First-principles data

[rVV10] alpha-Ga₂O₃ (space group R3̄c) (remark: doubtful: it includes the strain energy of another functional's geometry): formation energy = -1.94 eV per atom [lab value: Ga2O3 (C2/m): formation enthalpy = -256 kcal/mol]
[r2SCAN] MoW₅ (space group P4/mmm): formation energy = 0.00 eV per atom
[vdW-DF2] Bi₃Sb₃Se₂Te₇ (space group P3m1), S_Te center (site 7 of 7), 1 in 21 (remark: doubtful: it includes the strain energy of another functional's geometry): substitution energy = -0.42 eV
[r2SCAN+rVV10] Cd₅S₄Te₂Zn (space group P3m1), Se_Te center (site 2 of 2), 1 in 8: substitution energy = -0.68 eV
[HSE06] Pd₂Sc₃Zn₇ (space group C2/m): density of states within about 0.4 eV of the Fermi level = 0.539 states/eV per atom
[PBEsol] F₃V (space group Pm3̄m), Va_F⁰ center, 32-atom cell, F-rich: formation energy = 5.24 eV
[r2SCAN+rVV10] La2NiAu2 (space group C2/m), (010) surface, 4.0 Å film (remark: doubtful: it includes the strain energy of another functional's geometry): surface energy = 1.22 J/m²
[r2SCAN+rVV10] Zr6MnZn5 (space group Immm) (remark: doubtful: it includes the strain energy of another functional's geometry): formation energy = -0.27 eV per atom